Relaxed structures from a DFT study of these cases:
- B on Si's site with added H near the interface of Si3N4 on Si(001)
- B on Si's site near the interface of Si3N4 on Si(001)

They can include metastable forms and reference structures, such as a clean host or a free molecule. Learned potentials proposed many of the starting structures, and made any amorphous part.

A periodic cell (BH19N72Si162), relaxed in r2SCAN:
254
Lattice="11.5491 0 0 0 11.5491 0 0.5542 0.4135 28.1478" pbc="T T T"
N 6.861 3.534 0.028
Si 6.587 8.951 0.045
N 11.405 5.041 0.084
N 6.576 10.639 0.127
H 0.097 6.006 0.275
N 4.041 3.962 0.455
N 4.166 0.224 0.56
Si 9.729 0.455 0.809
Si 9.934 4.547 0.98
Si 9.751 8.462 0.954
Si 2.482 3.483 1.141
Si 5.641 3.805 1.215
Si 2.557 11.529 1.23
Si 2.818 7.725 1.33
Si 5.65 11.413 1.411
Si 5.221 7.83 1.544
Si 9.971 2.359 2.234
Si 2.119 5.666 2.354
Si 9.772 6.377 2.38
Si 5.884 5.803 2.522
Si 9.641 10.187 2.484
Si 5.986 1.915 2.58
Si 2.162 9.64 2.573
Si 2.264 1.811 2.695
Si 5.714 9.673 2.932
Si 8.029 2.144 3.738
Si 0.174 6.032 3.724
Si 0.2 2.127 3.805
Si 7.874 6.031 3.786
Si 0.098 9.863 3.783
Si 3.957 5.758 3.895
Si 7.826 9.826 3.956
Si 4.134 1.912 4.056
Si 3.834 9.717 4.223
Si 0.164 4.078 5.141
Si 7.917 4.054 5.138
Si 0.153 0.2 5.217
Si 7.881 0.245 5.24
Si 0.151 7.902 5.166
Si 4.02 3.905 5.303
Si 3.932 7.682 5.329
Si 7.839 7.866 5.258
Si 3.987 0.103 5.5
Si 9.791 0.146 6.628
Si 2.047 3.997 6.591
Si 5.986 3.997 6.562
Si 9.806 4.014 6.558
Si 2.007 7.815 6.635
Si 5.91 7.806 6.615
Si 9.788 7.827 6.583
Si 2.001 0.17 6.712
Si 5.99 0.154 6.698
Si 2.019 2.115 8.019
Si 5.933 2.119 7.99
Si 9.773 2.099 7.974
Si 2.032 5.898 7.986
Si 5.926 5.885 7.965
Si 9.78 5.91 7.97
Si 2.05 9.733 8.002
Si 5.938 9.722 7.993
Si 9.773 9.735 7.988
Si 3.983 2.101 9.341
Si 3.982 5.918 9.321
Si 7.831 5.88 9.325
Si 3.994 9.729 9.345
Si 7.835 2.092 9.355
Si 11.671 2.099 9.393
Si 11.687 5.892 9.367
Si 7.838 9.692 9.372
Si 11.695 9.703 9.378
Si 3.974 4.026 10.716
Si 7.768 7.744 10.74
Si 3.991 7.8 10.746
Si 3.995 11.676 10.653
Si 7.755 11.677 10.653
Si 11.7 11.665 10.676
Si 7.838 4.008 10.755
Si 11.697 4.019 10.777
Si 11.7 7.777 10.778
Si 9.712 11.664 11.916
Si 9.707 7.7 12.049
Si 2.099 11.666 12.03
Si 2.091 4.036 12.142
Si 5.876 4.016 12.098
Si 9.775 4.019 12.124
Si 5.85 11.594 12.086
Si 2.096 7.786 12.17
Si 5.862 7.814 12.189
Si 9.5 9.711 13.172
Si 5.853 2.035 13.35
Si 9.802 1.996 13.299
Si 2.15 2.042 13.382
Si 1.962 9.774 13.439
Si 5.852 5.867 13.598
Si 9.774 5.892 13.601
Si 5.627 9.726 13.57
Si 2.146 5.891 13.655
Si 11.37 9.751 14.441
Si 7.84 1.983 14.547
Si 11.747 1.947 14.628
Si 7.71 9.704 14.651
Si 4.015 2.122 14.837
Si 7.797 5.819 14.941
Si 11.745 5.921 14.997
Si 4.034 5.866 15.199
Si 3.425 9.836 15.308
Si 11.428 11.566 15.934
Si 7.778 11.675 15.924
Si 7.894 3.717 16.081
Si 11.737 3.757 16.095
Si 7.779 7.861 16.131
Si 11.622 8.097 16.091
Si 3.879 0.383 16.372
Si 4.043 3.768 16.566
Si 4.019 7.875 16.589
Si 1.452 10.03 16.654
Si 9.601 0.653 17.295
Si 9.827 3.136 17.289
Si 9.689 8.3 17.338
H 9.541 9.798 17.255
Si 6.001 11.712 17.428
Si 6.048 8.501 17.546
Si 6.224 3.206 17.659
Si 1.878 3.354 17.692
B 2.392 0.62 17.843
N 3.338 7.501 18.221
N 6.076 10.142 18.228
H 0.583 7.531 18.349
N 2.124 10.744 18.321
H 3.034 10.283 18.429
N 6.34 1.55 18.486
N 1.714 1.697 18.496
N 9.87 4.022 18.864
N 6.727 4.326 18.946
N 1.409 4.567 18.889
N 6.006 7.427 18.923
H 6.78 10.146 18.976
Si 1.846 7.588 19.079
H 6.856 6.98 19.239
N 4.153 5.136 19.412
Si 4.488 6.845 19.412
Si 9.96 11.17 19.4
N 11.203 9.906 19.499
Si 9.868 8.722 19.64
Si 8.299 4.081 19.664
Si 11.408 4.325 19.726
Si 1.267 10.291 19.859
Si 0.797 1.435 20.068
Si 2.555 5.033 20.15
N 8.808 10.094 20.142
N 10.695 0.921 20.18
Si 6.483 1.712 20.231
Si 5.462 4.319 20.192
N 2.14 8.94 20.188
H 10.063 1.706 20.306
N 1.878 6.568 20.451
N 7.897 2.637 20.62
N 0.538 2.991 20.627
N 5.171 2.738 20.712
H 4.003 10.246 20.931
N 1.576 11.631 20.905
N 9.308 7.779 20.994
H 6.172 8.739 21.005
N 8.46 5.072 21.08
N 11.045 5.15 21.248
N 4.268 7.22 21.172
Si 2.683 7.836 21.36
N 6.06 0.603 21.524
Si 8.38 9.243 21.612
N 5.826 5.12 21.686
H 6.578 5.797 21.669
Si 9.653 6.182 21.682
N 6.656 9.266 21.733
N 3.055 4.524 21.756
N 4.033 10.487 21.921
Si 8.353 3.618 21.991
Si 11.298 3.551 22.02
Si 4.953 1.84 22.167
Si 4.325 5.765 22.196
N 3.231 1.669 22.341
Si 5.75 10.621 22.304
Si 2.707 11.576 22.268
N 9.845 2.829 22.378
H 11.557 8.884 22.54
Si 2.545 3.205 22.781
H 11.054 11.615 22.8
N 2.382 8.192 22.945
N 11.303 8.008 22.986
N 0.87 3.093 23.185
N 8.99 9.559 23.241
N 9.338 6.424 23.423
N 8.029 3.824 23.699
N 5.484 2.06 23.827
Si 1.137 7.486 23.826
Si 9.839 8.097 23.831
N 2.146 10.917 23.81
N 10.926 11.539 23.808
N 8.268 0.973 23.861
Si 9.156 2.441 23.894
N 4.246 6.014 23.902
N 1.401 5.85 24.034
N 6.102 10.853 24.01
H 4.459 7.943 24.193
Si 2.701 9.301 24.222
Si 9.261 11.103 24.186
N 3.133 3.595 24.325
Si 6.633 0.911 24.457
Si 8.423 5.335 24.481
H 0.631 5.357 24.483
N 4.323 8.857 24.619
Si 2.854 5.262 24.726
Si 12.033 2.796 24.81
Si 0.831 11.584 24.776
N 7.077 6.317 24.88
Si 5.519 5.678 25.008
N 10.331 2.541 25.055
Si 4.489 2.833 25.056
N 1.437 8.485 25.222
Si 5.575 9.785 25.268
N 1.324 1.533 25.52
N 10.137 8.418 25.542
N 5.256 4.177 25.78
N 11.982 4.146 25.862
N 8.841 10.854 25.859
N 9.134 4.883 26.016
N 11.929 10.738 26.137
N 6.605 1.026 26.199
Si 10.353 3.746 26.241
Si 11.713 9.056 26.224
N 3.948 1.764 26.301
N 7.011 8.853 26.272
Si 6.8 7.093 26.441
Si 8.852 9.239 26.35
N 2.832 5.379 26.468
N 4.76 10.596 26.496
N 5.216 6.554 26.558
Si 2.328 1.747 26.934
Si 8.025 0.399 27.043
Si 5.051 0.651 26.988
H 4.046 10.058 26.969
Si 1.436 4.612 27.143
Si 4.459 5.098 27.063
H 10.349 3.258 27.618
Si 8.594 5.078 27.684
N 7.814 6.586 27.687
Si 12.022 11.085 27.82
N 9.06 1.341 27.904
N 2.071 3.213 27.919
H 2.994 8.313 28.045
N 11.637 9.247 27.999
N 2.055 11.908 27.98
H 7.757 2.98 28.127
H 8.41 7.309 28.077
N 8.871 9.004 28.055

A periodic cell (BH19N72Si162, charge +1, net moment 1 μB), relaxed in r2SCAN:
254
Lattice="11.5491 0 0 0 11.5491 0 0.5542 0.4135 28.1478" pbc="T T T"
N 6.858 3.524 0.031
Si 6.566 8.945 0.046
N 11.402 5.026 0.086
N 6.562 10.634 0.128
H 0.098 5.994 0.259
N 4.036 3.94 0.462
N 4.158 0.22 0.574
Si 9.717 0.453 0.804
Si 9.926 4.549 0.975
Si 9.722 8.462 0.973
Si 2.478 3.463 1.141
Si 5.637 3.797 1.213
Si 2.549 11.52 1.238
Si 2.809 7.724 1.326
Si 5.646 11.41 1.414
Si 5.206 7.83 1.544
Si 9.965 2.365 2.223
Si 2.118 5.663 2.343
Si 9.765 6.381 2.375
Si 5.88 5.805 2.508
Si 9.626 10.199 2.488
Si 5.988 1.915 2.578
Si 2.156 9.636 2.576
Si 2.262 1.808 2.704
Si 5.711 9.672 2.931
Si 8.03 2.159 3.728
Si 0.177 6.05 3.703
Si 0.197 2.145 3.795
Si 7.867 6.046 3.772
Si 0.092 9.879 3.772
Si 3.959 5.768 3.885
Si 7.817 9.843 3.956
Si 4.14 1.926 4.055
Si 3.832 9.732 4.219
Si 0.172 4.107 5.117
Si 7.917 4.077 5.12
Si 0.155 7.919 5.147
Si 0.155 0.219 5.199
Si 7.882 0.266 5.229
Si 7.84 7.88 5.245
Si 4.037 3.923 5.299
Si 3.939 7.695 5.315
Si 3.995 0.118 5.494
Si 9.814 4.059 6.522
Si 9.796 0.176 6.605
Si 2.057 4.027 6.564
Si 6.005 4.028 6.563
Si 2.013 7.842 6.613
Si 5.914 7.834 6.601
Si 9.794 7.853 6.558
Si 2.003 0.197 6.69
Si 6 0.181 6.688
Si 9.795 2.149 7.919
Si 9.79 5.946 7.95
Si 2.029 2.149 7.985
Si 5.958 2.143 7.983
Si 2.052 5.928 7.96
Si 5.939 5.927 7.963
Si 5.953 9.749 7.977
Si 2.057 9.761 7.975
Si 9.789 9.762 7.955
Si 3.991 2.149 9.302
Si 7.89 2.15 9.319
Si 11.674 2.149 9.343
Si 7.85 5.945 9.319
Si 11.706 5.929 9.328
Si 3.992 5.951 9.31
Si 7.865 9.731 9.342
Si 11.703 9.738 9.348
Si 4.003 9.767 9.313
Si 3.998 0.177 10.601
Si 7.869 0.178 10.597
Si 11.703 0.172 10.615
Si 3.977 4.055 10.701
Si 7.837 4.062 10.723
Si 11.711 4.06 10.731
Si 3.995 7.849 10.721
Si 11.726 7.809 10.739
Si 7.832 7.816 10.75
Si 5.933 0.214 11.924
Si 9.783 11.668 11.946
Si 2.081 0.198 11.958
Si 2.086 4.071 12.115
Si 5.882 4.057 12.082
Si 9.781 4.11 12.051
Si 9.785 7.74 12.071
Si 2.097 7.834 12.147
Si 5.887 7.839 12.14
Si 9.775 2.089 13.198
Si 9.777 9.726 13.293
Si 5.925 9.9 13.322
Si 2.123 2.083 13.365
Si 5.83 2.078 13.355
Si 2.056 9.87 13.355
Si 2.129 5.925 13.619
Si 5.855 5.903 13.578
Si 9.802 5.91 13.599
Si 7.847 2.033 14.503
Si 11.673 2.051 14.56
Si 7.86 9.658 14.647
Si 3.997 10.071 14.648
Si 11.663 9.739 14.703
Si 3.971 2.155 14.852
Si 7.805 5.813 14.905
Si 11.762 5.921 15.015
Si 4.005 5.916 15.141
Si 8.358 11.667 15.677
Si 11.09 11.723 15.79
Si 4.094 8.223 15.975
Si 7.864 3.726 16.077
Si 11.737 3.764 16.113
Si 7.781 7.815 16.139
Si 3.733 0.297 16.26
Si 11.822 7.995 16.278
Si 4.006 3.783 16.595
H 9.555 9.78 17.174
Si 9.799 3.202 17.29
Si 9.72 8.293 17.33
Si 5.925 8.556 17.394
Si 2.347 8.787 17.387
Si 9.602 0.768 17.477
Si 1.845 3.196 17.72
Si 6.188 3.182 17.65
B 2.2 11.788 17.748
N 6.27 10.204 17.882
Si 5.329 11.669 18.012
N 2.018 10.406 18.223
N 1.639 1.463 18.429
N 6.284 1.545 18.466
N 2.794 7.501 18.51
H 7.046 10.203 18.553
N 5.653 7.506 18.757
N 9.828 4.033 18.865
N 6.68 4.322 18.93
N 1.386 4.45 18.918
H 11.612 7.179 18.855
H 6.482 7.048 19.12
H 4.443 11.515 19.206
N 4.054 5.139 19.403
Si 4.197 6.883 19.392
Si 1.379 7.357 19.496
N 11.111 9.868 19.468
Si 9.907 11.114 19.487
Si 9.804 8.683 19.638
Si 8.249 4.079 19.671
Si 11.367 4.235 19.748
Si 1.221 10.176 19.803
Si 0.782 1.324 20.049
N 8.723 10.045 20.147
Si 6.449 1.712 20.239
Si 5.4 4.33 20.171
Si 2.511 4.903 20.226
N 10.659 0.85 20.25
H 10.048 1.625 20.488
N 1.661 8.751 20.506
N 7.873 2.617 20.6
N 0.508 2.888 20.627
N 5.14 2.735 20.712
N 1.764 6.342 20.76
N 1.58 11.528 20.845
H 4.025 10.307 20.877
N 9.286 7.736 21
H 6.112 8.697 21.037
N 8.421 5.042 21.092
N 4.166 7.192 21.171
N 10.987 5.048 21.26
N 6.024 0.579 21.517
Si 2.585 7.736 21.508
N 5.802 5.136 21.646
H 6.544 5.822 21.613
Si 8.336 9.189 21.634
Si 9.628 6.133 21.696
N 3.109 4.39 21.786
N 6.613 9.214 21.759
N 4.006 10.414 21.894
Si 11.273 3.464 22.029
Si 8.332 3.579 21.993
Si 4.909 1.809 22.161
Si 4.301 5.721 22.201
N 3.193 1.587 22.346
Si 5.715 10.586 22.308
Si 2.672 11.484 22.251
N 9.809 2.757 22.375
H 11.591 8.797 22.527
Si 2.529 3.119 22.818
H 11.04 11.543 22.807
N 11.31 7.966 23.037
N 2.41 8.092 23.093
N 0.846 3.032 23.198
N 8.969 9.521 23.245
N 9.319 6.395 23.429
N 8.014 3.794 23.699
N 5.456 2.035 23.821
Si 9.831 8.067 23.845
N 2.115 10.845 23.816
N 10.903 11.502 23.816
N 8.238 0.935 23.861
Si 9.127 2.4 23.902
N 4.233 5.953 23.906
Si 1.114 7.43 23.921
N 6.067 10.825 24.012
N 1.373 5.788 24.067
H 4.45 7.922 24.231
Si 9.238 11.07 24.189
Si 2.68 9.247 24.312
N 3.099 3.535 24.359
Si 6.603 0.883 24.453
H 0.611 5.274 24.502
Si 8.404 5.308 24.484
Si 2.838 5.207 24.737
N 4.313 8.823 24.682
Si 12.007 2.747 24.828
Si 0.811 11.538 24.782
N 7.059 6.292 24.882
Si 5.506 5.641 25.014
N 10.302 2.504 25.064
Si 4.476 2.797 25.069
N 1.414 8.432 25.315
Si 5.567 9.766 25.29
N 1.307 1.487 25.529
N 10.11 8.39 25.562
N 5.246 4.141 25.788
N 11.961 4.092 25.883
N 8.821 10.831 25.864
N 9.119 4.862 26.015
N 6.587 1.008 26.195
Si 10.326 3.713 26.248
N 11.903 10.709 26.153
N 3.933 1.732 26.313
N 6.993 8.834 26.282
Si 11.678 9.031 26.267
Si 6.782 7.07 26.442
Si 8.83 9.218 26.361
N 2.821 5.342 26.477
N 4.756 10.576 26.522
N 5.202 6.522 26.562
Si 2.314 1.718 26.939
Si 5.043 0.632 27.001
H 4.046 10.035 26.998
Si 8.01 11.934 27.038
Si 1.423 4.579 27.15
Si 4.447 5.067 27.067
H 10.304 3.246 27.632
Si 8.586 5.07 27.682
N 7.802 6.574 27.687
Si 12.006 11.073 27.832
N 9.043 1.328 27.903
N 2.06 3.185 27.931
H 2.983 8.322 28.043
N 11.612 9.241 28.034
N 2.042 11.886 27.995
H 7.75 2.969 28.125
H 8.392 7.302 28.079
N 8.848 8.994 28.07

A periodic cell (BH19N72Si162, charge +1, net moment 1 μB), relaxed in HSE06:
254
Lattice="11.5491 0 0 0 11.5491 0 0.5542 0.4135 28.1478" pbc="T T T"
N 6.865 3.534 0.04
Si 6.576 8.944 0.034
N 11.413 5.02 0.105
N 6.561 10.631 0.127
H 0.071 5.999 0.256
N 4.043 3.969 0.462
N 4.157 0.222 0.564
Si 9.718 0.447 0.813
Si 9.743 8.465 0.946
Si 9.933 4.537 0.984
Si 2.488 3.484 1.143
Si 5.64 3.806 1.218
Si 2.549 11.53 1.231
Si 2.817 7.722 1.352
Si 5.639 11.406 1.411
Si 5.217 7.828 1.554
Si 9.962 2.353 2.235
Si 2.115 5.66 2.359
Si 9.77 6.374 2.376
Si 5.881 5.801 2.526
Si 9.636 10.185 2.484
Si 5.978 1.911 2.579
Si 2.16 9.643 2.581
Si 2.258 1.812 2.698
Si 5.707 9.671 2.936
Si 8.021 2.142 3.737
Si 0.168 6.029 3.725
Si 0.191 2.128 3.807
Si 7.872 6.031 3.786
Si 0.092 9.863 3.784
Si 3.952 5.757 3.896
Si 7.82 9.826 3.956
Si 4.128 1.912 4.059
Si 3.829 9.721 4.228
Si 0.149 4.079 5.146
Si 7.907 4.053 5.138
Si 0.143 0.2 5.217
Si 7.874 0.245 5.239
Si 0.143 7.902 5.164
Si 4.011 3.905 5.304
Si 3.924 7.681 5.325
Si 7.832 7.866 5.256
Si 3.979 0.105 5.503
Si 9.781 0.148 6.629
Si 2.036 3.998 6.588
Si 5.976 3.999 6.561
Si 9.789 4.015 6.566
Si 1.998 7.816 6.631
Si 5.901 7.808 6.61
Si 9.779 7.829 6.581
Si 1.99 0.172 6.71
Si 5.984 0.155 6.696
Si 2.006 2.118 8.015
Si 5.922 2.12 7.987
Si 9.759 2.097 7.98
Si 2.018 5.9 7.981
Si 5.911 5.889 7.961
Si 9.762 5.918 7.976
Si 2.038 9.733 7.997
Si 5.928 9.722 7.988
Si 9.763 9.735 7.986
Si 3.971 2.107 9.334
Si 3.967 5.919 9.315
Si 7.807 5.889 9.33
Si 3.983 9.73 9.337
Si 7.816 2.099 9.359
Si 11.661 2.1 9.392
Si 11.675 5.894 9.363
Si 7.824 9.695 9.369
Si 11.684 9.703 9.374
Si 3.97 11.678 10.641
Si 3.969 4.03 10.71
Si 3.963 7.804 10.739
Si 7.749 7.758 10.748
Si 7.743 11.676 10.652
Si 11.687 11.664 10.67
Si 7.829 4.016 10.757
Si 11.688 4.022 10.772
Si 11.683 7.779 10.774
Si 9.7 11.674 11.91
Si 9.692 7.694 12.047
Si 2.082 11.673 12.028
Si 2.087 4.038 12.129
Si 5.869 4.026 12.095
Si 9.769 4.025 12.119
Si 5.821 11.634 12.076
Si 2.076 7.779 12.172
Si 5.822 7.794 12.196
Si 9.479 9.714 13.148
Si 9.794 2.004 13.294
Si 2.146 2.052 13.371
Si 5.849 2.055 13.359
Si 1.948 9.775 13.433
Si 5.678 9.748 13.545
Si 2.146 5.882 13.648
Si 5.85 5.86 13.615
Si 9.769 5.892 13.602
Si 11.351 9.755 14.423
Si 7.841 1.99 14.549
Si 11.744 1.97 14.612
Si 7.73 9.708 14.692
Si 4.004 2.129 14.831
Si 7.803 5.813 14.951
Si 11.75 5.91 14.986
Si 4.025 5.838 15.199
Si 3.556 9.816 15.229
Si 11.451 11.575 15.892
Si 7.801 11.693 15.936
Si 7.896 3.711 16.093
Si 11.742 3.759 16.101
Si 7.817 7.852 16.148
Si 11.645 8.103 16.052
Si 3.889 0.389 16.365
Si 4.046 3.755 16.584
Si 4.049 7.85 16.586
Si 1.502 10.047 16.632
H 9.569 9.824 17.232
Si 9.644 0.654 17.293
Si 9.834 3.137 17.296
Si 9.734 8.329 17.342
Si 6.019 11.709 17.439
Si 6.075 8.491 17.557
Si 6.228 3.196 17.675
Si 1.881 3.351 17.698
B 2.395 0.619 17.833
N 3.364 7.502 18.205
N 6.091 10.135 18.217
H 0.627 7.566 18.299
N 2.138 10.736 18.294
H 3.05 10.289 18.423
N 6.34 1.545 18.495
N 1.718 1.688 18.482
N 9.873 4.013 18.865
N 1.41 4.557 18.891
N 6.013 7.415 18.921
N 6.728 4.317 18.95
H 6.762 10.14 18.991
Si 1.875 7.597 19.061
H 6.86 6.992 19.27
N 4.155 5.131 19.404
Si 4.495 6.837 19.417
Si 9.987 11.162 19.399
N 11.228 9.898 19.482
Si 8.302 4.076 19.672
Si 11.41 4.313 19.731
Si 9.889 8.724 19.65
Si 1.287 10.288 19.851
Si 0.812 1.429 20.066
Si 2.558 5.035 20.148
N 8.839 10.091 20.14
N 10.716 0.914 20.172
Si 6.483 1.719 20.245
Si 5.462 4.315 20.198
N 2.174 8.944 20.166
H 10.083 1.689 20.341
N 1.883 6.576 20.427
N 7.899 2.64 20.625
N 0.545 2.983 20.628
N 5.17 2.737 20.72
H 4.002 10.236 20.95
N 1.604 11.628 20.884
N 9.319 7.779 20.99
H 6.172 8.725 21.038
N 8.467 5.072 21.08
N 11.048 5.14 21.247
N 4.269 7.215 21.167
Si 2.688 7.836 21.353
N 6.061 0.61 21.532
Si 8.394 9.246 21.614
N 5.824 5.123 21.68
H 6.59 5.782 21.672
Si 9.661 6.182 21.69
N 6.671 9.286 21.724
N 3.056 4.529 21.751
N 4.041 10.493 21.933
Si 11.301 3.545 22.023
Si 8.364 3.62 21.996
Si 4.954 1.839 22.179
Si 4.325 5.761 22.197
N 3.232 1.674 22.339
Si 5.758 10.629 22.313
Si 2.714 11.58 22.271
N 9.849 2.819 22.373
H 11.554 8.857 22.535
Si 2.546 3.209 22.782
H 11.044 11.627 22.811
N 2.373 8.196 22.932
N 11.299 7.985 22.98
N 0.875 3.1 23.186
N 9.003 9.562 23.236
N 9.328 6.428 23.423
N 8.043 3.825 23.697
N 5.483 2.056 23.834
Si 1.137 7.482 23.827
Si 9.839 8.096 23.83
N 2.134 10.924 23.799
N 10.919 11.55 23.817
N 8.268 0.976 23.873
Si 9.163 2.439 23.897
N 4.25 6.012 23.901
N 1.412 5.851 24.047
N 6.108 10.85 24.016
H 4.442 7.945 24.21
Si 2.691 9.31 24.211
Si 9.26 11.104 24.195
N 3.135 3.592 24.325
Si 6.633 0.908 24.467
Si 8.424 5.334 24.486
H 0.648 5.36 24.507
N 4.311 8.868 24.614
Si 2.863 5.257 24.734
Si 0.493 2.805 24.814
Si 0.827 11.593 24.777
N 7.075 6.307 24.889
Si 5.516 5.675 25.013
N 10.341 2.556 25.051
Si 4.487 2.826 25.063
N 1.426 8.498 25.208
Si 5.571 9.785 25.272
N 1.326 1.537 25.522
N 10.132 8.426 25.537
N 5.245 4.176 25.781
N 11.987 4.152 25.867
N 8.83 10.85 25.862
N 9.136 4.888 26.02
N 11.927 10.745 26.136
N 6.599 1.021 26.205
Si 10.357 3.753 26.244
Si 11.704 9.068 26.214
N 3.946 1.756 26.305
N 7.004 8.848 26.276
Si 6.798 7.086 26.445
Si 8.845 9.237 26.351
N 2.833 5.376 26.475
N 4.761 10.59 26.504
N 5.213 6.549 26.556
Si 2.329 1.745 26.939
Si 5.05 0.644 26.993
H 4.035 10.058 26.962
Si 4.457 5.094 27.066
Si 8.016 11.941 27.05
Si 1.44 4.605 27.152
H 10.339 3.248 27.619
Si 8.592 5.077 27.687
N 7.808 6.584 27.696
Si 12.013 11.086 27.819
N 9.05 1.33 27.914
N 2.081 3.211 27.924
N 11.624 9.255 27.989
N 2.044 11.91 27.987
H 7.759 2.981 28.138
H 8.406 7.31 28.075
H 2.992 8.31 28.068
N 8.861 8.999 28.053
